When a neutral Cu vacancy (V_Cu) in Sr3Cu2Fe2As4 in P-3m1 (33-atom simulation cell, with respect to the elemental phases) is calculated with BEEF-vdW (remark: doubtful: it includes the strain energy of another functional's geometry), the defect formation energy is 0.39 eV.
We ran rVV10 on a neutral Ta-on-W antisite defect (Ta_W) (site 2 of 2) in TaW3Se8 in Imm2 (24-atom simulation cell, with respect to the elemental phases) and found that its defect formation energy is -0.75 eV.